Simulation summary

compound, case, method, remark, "electron binding energy of occupied level 9, numbered downward from the highest with degenerate levels taken together [eV]", "electron binding energy of occupied level 10, numbered downward from the highest with degenerate levels taken together [eV]", "electron binding energy of occupied level 11, numbered downward from the highest with degenerate levels taken together [eV]"
gaseous tBuF, name: tert-butyl fluoride, G0W0@ωB97X-D3(BJ)//ωB97X-D3(BJ), not checked against measurements, 22.9, 25.8, 36.6